Q: What does r²SCAN give for BaInSn₆ [Amm2]?
A: The plasma energy ħω_p is 4.50 eV, the √⟨v_F²⟩ is 7.34 ×10⁵ m/s, the resistivity–mean free path product (ρλ) is 19.2 ×10⁻¹⁶ Ω m², the smallest intraband plasma frequency is 3.82 eV, the highest plasma frequency ω_p in any direction is 4.94 eV and the best-axis ρλ is 15.2 ×10⁻¹⁶ Ω m².

Task: estimate the r2SCAN+rVV10 result for Sr₃Pt₂Sb₄ [C2/m].
Answer: plasma energy ħω_p 2.52 eV, √⟨v_F²⟩ 4.27 ×10⁵ m/s, resistivity–mean free path product (ρλ) 35.5 ×10⁻¹⁶ Ω m², smallest intraband plasma frequency 1.98 eV, highest plasma frequency ω_p in any direction 3.09 eV and best-axis ρλ 23.7 ×10⁻¹⁶ Ω m²

Task: estimate the r²SCAN result for Pr₂Cr₃Co₁₄ [R-3m].
Answer: plasma energy ħω_p 1.91 eV, √⟨v_F²⟩ 1.32 ×10⁵ m/s, resistivity–mean free path product (ρλ) 22.1 ×10⁻¹⁶ Ω m², smallest intraband plasma frequency 1.87 eV, highest plasma frequency ω_p in any direction 1.99 eV and best-axis ρλ 20.0 ×10⁻¹⁶ Ω m²

Task: estimate the r²SCAN result for ScCuAuAl [F-43m].
Answer: plasma energy ħω_p 5.16 eV, √⟨v_F²⟩ 6.72 ×10⁵ m/s and resistivity–mean free path product (ρλ) 12.9 ×10⁻¹⁶ Ω m²

Q: What does r²SCAN give for Zr₄C₃ [C2/m]?
A: The plasma energy ħω_p is 3.18 eV, the √⟨v_F²⟩ is 4.30 ×10⁵ m/s, the resistivity–mean free path product (ρλ) is 21.9 ×10⁻¹⁶ Ω m², the smallest intraband plasma frequency is 2.76 eV, the highest plasma frequency ω_p in any direction is 3.69 eV and the best-axis ρλ is 16.8 ×10⁻¹⁶ Ω m².

Q: What does r²SCAN give for Sc₅Ni₂Au [I4/mcm]?
A: The plasma energy ħω_p is 1.87 eV, the √⟨v_F²⟩ is 1.67 ×10⁵ m/s, the resistivity–mean free path product (ρλ) is 26.3 ×10⁻¹⁶ Ω m², the smallest intraband plasma frequency is 1.72 eV, the highest plasma frequency ω_p in any direction is 2.15 eV and the best-axis ρλ is 21.1 ×10⁻¹⁶ Ω m².

Q: What does r²SCAN give for Y₃Ni₂Sn₇ [Cmmm]?
A: The plasma energy ħω_p is 3.48 eV, the √⟨v_F²⟩ is 6.17 ×10⁵ m/s, the resistivity–mean free path product (ρλ) is 26.6 ×10⁻¹⁶ Ω m², the smallest intraband plasma frequency is 2.72 eV, the highest plasma frequency ω_p in any direction is 4.09 eV and the best-axis ρλ is 19.6 ×10⁻¹⁶ Ω m².

Task: estimate the r²SCAN result for LaAgAl [P-62m].
Answer: plasma energy ħω_p 2.40 eV, √⟨v_F²⟩ 2.70 ×10⁵ m/s, resistivity–mean free path product (ρλ) 26.3 ×10⁻¹⁶ Ω m², smallest intraband plasma frequency 1.95 eV, highest plasma frequency ω_p in any direction 3.10 eV and best-axis ρλ 15.7 ×10⁻¹⁶ Ω m²

Q: What does r²SCAN give for La₅MgAl₄ [P4/mmm]?
A: The plasma energy ħω_p is 2.41 eV, the √⟨v_F²⟩ is 3.22 ×10⁵ m/s, the resistivity–mean free path product (ρλ) is 32.8 ×10⁻¹⁶ Ω m², the smallest intraband plasma frequency is 1.86 eV, the highest plasma frequency ω_p in any direction is 2.64 eV and the best-axis ρλ is 27.9 ×10⁻¹⁶ Ω m².

Q: What does r²SCAN give for Pd₆Ag₅Sb [Immm]?
A: The plasma energy ħω_p is 4.95 eV, the √⟨v_F²⟩ is 7.68 ×10⁵ m/s, the resistivity–mean free path product (ρλ) is 16.1 ×10⁻¹⁶ Ω m², the smallest intraband plasma frequency is 4.55 eV, the highest plasma frequency ω_p in any direction is 5.64 eV and the best-axis ρλ is 12.8 ×10⁻¹⁶ Ω m².

Q: What does r²SCAN give for WMn₄Al₃ [P4/mmm]?
A: The plasma energy ħω_p is 2.94 eV, the √⟨v_F²⟩ is 3.73 ×10⁵ m/s, the resistivity–mean free path product (ρλ) is 21.6 ×10⁻¹⁶ Ω m², the smallest intraband plasma frequency is 0.50 eV, the highest plasma frequency ω_p in any direction is 3.59 eV and the best-axis ρλ is 14.5 ×10⁻¹⁶ Ω m².

Q: What does r2SCAN+rVV10 give for Ba2BiS3 [Immm]?
A: The plasma energy ħω_p is 2.30 eV, the √⟨v_F²⟩ is 8.33 ×10⁵ m/s, the resistivity–mean free path product (ρλ) is 78.3 ×10⁻¹⁶ Ω m², the smallest intraband plasma frequency is 0.12 eV, the highest plasma frequency ω_p in any direction is 3.63 eV and the best-axis ρλ is 31.4 ×10⁻¹⁶ Ω m².

Task: estimate the r²SCAN result for Fe2Co3 [C2/m].
Answer: plasma energy ħω_p 7.21 eV, √⟨v_F²⟩ 6.20 ×10⁵ m/s, resistivity–mean free path product (ρλ) 7.52 ×10⁻¹⁶ Ω m², smallest intraband plasma frequency 7.09 eV, highest plasma frequency ω_p in any direction 7.31 eV and best-axis ρλ 7.20 ×10⁻¹⁶ Ω m²

Q: What does r²SCAN give for Hf₂MnGa₆ [C2/m]?
A: The plasma energy ħω_p is 3.48 eV, the √⟨v_F²⟩ is 4.77 ×10⁵ m/s, the resistivity–mean free path product (ρλ) is 20.8 ×10⁻¹⁶ Ω m², the smallest intraband plasma frequency is 3.15 eV, the highest plasma frequency ω_p in any direction is 3.84 eV and the best-axis ρλ is 18.0 ×10⁻¹⁶ Ω m².

Q: What does r²SCAN give for Y₅Pt₂In [I4/mcm]?
A: The plasma energy ħω_p is 2.24 eV, the √⟨v_F²⟩ is 2.32 ×10⁵ m/s, the resistivity–mean free path product (ρλ) is 25.0 ×10⁻¹⁶ Ω m², the smallest intraband plasma frequency is 2.23 eV, the highest plasma frequency ω_p in any direction is 2.26 eV and the best-axis ρλ is 24.8 ×10⁻¹⁶ Ω m².

Task: estimate the r²SCAN result for Y₆AgZn₅ [Cmmm].
Answer: plasma energy ħω_p 3.42 eV, √⟨v_F²⟩ 3.52 ×10⁵ m/s, resistivity–mean free path product (ρλ) 15.7 ×10⁻¹⁶ Ω m², smallest intraband plasma frequency 3.15 eV, highest plasma frequency ω_p in any direction 3.62 eV and best-axis ρλ 14.5 ×10⁻¹⁶ Ω m²

Q: What does r²SCAN give for BaPd3AsP [Cmcm]?
A: The plasma energy ħω_p is 2.99 eV, the √⟨v_F²⟩ is 4.14 ×10⁵ m/s, the resistivity–mean free path product (ρλ) is 25.0 ×10⁻¹⁶ Ω m², the smallest intraband plasma frequency is 2.09 eV, the highest plasma frequency ω_p in any direction is 3.49 eV and the best-axis ρλ is 17.8 ×10⁻¹⁶ Ω m².

Task: estimate the r²SCAN result for Ni12ZnSn3 [P4/mmm].
Answer: plasma energy ħω_p 2.66 eV, √⟨v_F²⟩ 2.21 ×10⁵ m/s, resistivity–mean free path product (ρλ) 19.2 ×10⁻¹⁶ Ω m², smallest intraband plasma frequency 2.30 eV, highest plasma frequency ω_p in any direction 2.82 eV and best-axis ρλ 17.1 ×10⁻¹⁶ Ω m²

Task: estimate the r²SCAN result for Ti₃P [I-4].
Answer: plasma energy ħω_p 1.44 eV, √⟨v_F²⟩ 1.38 ×10⁵ m/s, resistivity–mean free path product (ρλ) 35.8 ×10⁻¹⁶ Ω m², smallest intraband plasma frequency 1.30 eV, highest plasma frequency ω_p in any direction 1.68 eV and best-axis ρλ 27.2 ×10⁻¹⁶ Ω m²

Task: estimate the r²SCAN result for CrCoP2 [Pmn21].
Answer: plasma energy ħω_p 2.87 eV, √⟨v_F²⟩ 3.35 ×10⁵ m/s, resistivity–mean free path product (ρλ) 21.6 ×10⁻¹⁶ Ω m², smallest intraband plasma frequency 2.35 eV, highest plasma frequency ω_p in any direction 3.44 eV and best-axis ρλ 15.4 ×10⁻¹⁶ Ω m²

Q: What does r²SCAN give for VPt [P4/mmm]?
A: The plasma energy ħω_p is 4.82 eV, the √⟨v_F²⟩ is 4.52 ×10⁵ m/s, the resistivity–mean free path product (ρλ) is 10.2 ×10⁻¹⁶ Ω m², the smallest intraband plasma frequency is 4.52 eV, the highest plasma frequency ω_p in any direction is 5.37 eV and the best-axis ρλ is 9.44 ×10⁻¹⁶ Ω m².

Task: estimate the r²SCAN result for BaMgPtZn₂ [Imm2].
Answer: plasma energy ħω_p 4.56 eV, √⟨v_F²⟩ 6.13 ×10⁵ m/s, resistivity–mean free path product (ρλ) 15.9 ×10⁻¹⁶ Ω m², smallest intraband plasma frequency 3.99 eV, highest plasma frequency ω_p in any direction 4.96 eV and best-axis ρλ 13.0 ×10⁻¹⁶ Ω m²

Task: estimate the r²SCAN result for LaZnC [C2/m].
Answer: plasma energy ħω_p 3.56 eV, √⟨v_F²⟩ 3.57 ×10⁵ m/s, resistivity–mean free path product (ρλ) 16.2 ×10⁻¹⁶ Ω m², smallest intraband plasma frequency 2.34 eV, highest plasma frequency ω_p in any direction 4.19 eV and best-axis ρλ 12.7 ×10⁻¹⁶ Ω m²

Q: What does r²SCAN give for Ba2PtAu [P21/m]?
A: The plasma energy ħω_p is 3.71 eV, the √⟨v_F²⟩ is 5.54 ×10⁵ m/s, the resistivity–mean free path product (ρλ) is 21.1 ×10⁻¹⁶ Ω m², the smallest intraband plasma frequency is 3.29 eV, the highest plasma frequency ω_p in any direction is 3.98 eV and the best-axis ρλ is 19.1 ×10⁻¹⁶ Ω m².

Task: estimate the r²SCAN result for Y₂Rh₄IrB₄ [Fmmm].
Answer: plasma energy ħω_p 3.10 eV, √⟨v_F²⟩ 4.12 ×10⁵ m/s, resistivity–mean free path product (ρλ) 22.6 ×10⁻¹⁶ Ω m², smallest intraband plasma frequency 2.72 eV, highest plasma frequency ω_p in any direction 3.70 eV and best-axis ρλ 16.8 ×10⁻¹⁶ Ω m²

Q: What does r²SCAN give for BaCu₃Sb₂ [C2/m]?
A: The plasma energy ħω_p is 3.04 eV, the √⟨v_F²⟩ is 5.40 ×10⁵ m/s, the resistivity–mean free path product (ρλ) is 30.1 ×10⁻¹⁶ Ω m², the smallest intraband plasma frequency is 1.91 eV, the highest plasma frequency ω_p in any direction is 3.94 eV and the best-axis ρλ is 19.0 ×10⁻¹⁶ Ω m².

Task: estimate the r²SCAN result for PdPt₅Bi [P4/mmm].
Answer: plasma energy ħω_p 5.57 eV, √⟨v_F²⟩ 4.91 ×10⁵ m/s, resistivity–mean free path product (ρλ) 9.21 ×10⁻¹⁶ Ω m², smallest intraband plasma frequency 4.92 eV, highest plasma frequency ω_p in any direction 5.86 eV and best-axis ρλ 8.13 ×10⁻¹⁶ Ω m²

Task: estimate the r²SCAN result for Rb₂In₇Bi [P-4m2].
Answer: plasma energy ħω_p 3.60 eV, √⟨v_F²⟩ 7.08 ×10⁵ m/s, resistivity–mean free path product (ρλ) 29.0 ×10⁻¹⁶ Ω m², smallest intraband plasma frequency 1.58 eV, highest plasma frequency ω_p in any direction 4.27 eV and best-axis ρλ 20.9 ×10⁻¹⁶ Ω m²

Task: estimate the r2SCAN+rVV10 result for CaSn₂Sb₂ [Cmcm].
Answer: plasma energy ħω_p 3.62 eV, √⟨v_F²⟩ 6.53 ×10⁵ m/s, resistivity–mean free path product (ρλ) 30.0 ×10⁻¹⁶ Ω m², smallest intraband plasma frequency 1.67 eV, highest plasma frequency ω_p in any direction 4.32 eV and best-axis ρλ 23.1 ×10⁻¹⁶ Ω m²

Q: What does r²SCAN give for MgIr₂Ga₂ [P4/mbm]?
A: The plasma energy ħω_p is 4.98 eV, the √⟨v_F²⟩ is 8.02 ×10⁵ m/s, the resistivity–mean free path product (ρλ) is 16.5 ×10⁻¹⁶ Ω m², the smallest intraband plasma frequency is 4.96 eV, the highest plasma frequency ω_p in any direction is 5.04 eV and the best-axis ρλ is 14.1 ×10⁻¹⁶ Ω m².

Q: What does r²SCAN give for DyOsB₄ [Pbam]?
A: The plasma energy ħω_p is 2.98 eV, the √⟨v_F²⟩ is 5.01 ×10⁵ m/s, the resistivity–mean free path product (ρλ) is 29.7 ×10⁻¹⁶ Ω m², the smallest intraband plasma frequency is 2.67 eV, the highest plasma frequency ω_p in any direction is 3.13 eV and the best-axis ρλ is 25.7 ×10⁻¹⁶ Ω m².

Task: estimate the r²SCAN result for InTaSe2 [P-6m2].
Answer: plasma energy ħω_p 3.59 eV, √⟨v_F²⟩ 5.56 ×10⁵ m/s, resistivity–mean free path product (ρλ) 23.0 ×10⁻¹⁶ Ω m², smallest intraband plasma frequency 2.96 eV, highest plasma frequency ω_p in any direction 3.87 eV and best-axis ρλ 19.7 ×10⁻¹⁶ Ω m²